Fe2InO4 (20-1) [P2/c], outermost layer O, subsurface Fe, O, O, In, O, Fe and O, from the bulk band edges by DFT (r2SCAN) → electron affinity 4.4 eV
Ag2TeS3 (010) [Cc], outermost layer S, subsurface Ag and S, from the bulk band edges by hybrid DFT (HSE06) → electron affinity 3.7 eV